When a (1 0 0) slab of InY₂Ge₂ (P4/mbm) is calculated with r2SCAN meta-GGA, the surface formation energy is 0.8 J/m^2.
When a (0 0 1) slab of Ta₂CuNa₃Sb₂O₁₂ (P4₂/n) is calculated with r2SCAN meta-GGA (remark: may be polar), the surface formation energy is 1.1 J/m^2.